1. monoclinic HfO2 (space group P2_1/c), Cu in an interstitial position, total magnetization (μB): 0 for q = +3, 1 for q = +2: HISS (remark: the host also self-traps holes; such values missed their lab check) Franck-Condon photoionization energy for hole release from charge +3 2.10 eV
2. monoclinic ZrO2 (space group P2_1/c), H in an interstitial position, M_tot = 1 μ_B at q = 0, M_tot = 0 μ_B at q = -1, metastable state at q = -1: HSE06 hybrid DFT (remark: one charge is never the lowest (negative U); a lower electronic state was found; such energies were too low in their lab check) vertical excitation energy from the defect level to the CBM, initial charge state -1 0.72 eV
3. β-Si3N4 (space group P6_3/m), Se on the N site, on N bonded to 3 Si at 1.73 Å on average, magnetization 0 μB per cell at charge +1 and 1 μB per cell at charge 0, not the lowest-energy form at charge +1: HSE06 hybrid DFT (remark: one charge is never the lowest (negative U); such energies were too low in their lab check) vertical excitation energy from the defect level to the CBM, initial charge state 0 4.38 eV, classical (Franck-Condon) emission energy for radiative hole capture at charge 0 1.38 eV
4. ordered Hf0.5Zr0.5O2 (space group Pc), H in an interstitial position, total magnetization (μB): 0 for q = +1, 1 for q = 0: r2SCAN meta-GGA (remark: one charge is never the lowest (negative U); such energies were too low in their lab check) vertical excitation energy from the defect level to the CBM, initial charge state 0 1.24 eV